Computed values

CdI2-type FeI2 was studied in PBEsol, where its average volume per atom equals 29.5 Å³/atom.

cadmium thiogallate (CdGa2S4) was studied in PBE, where its heat of formation equals -0.69 eV per atom.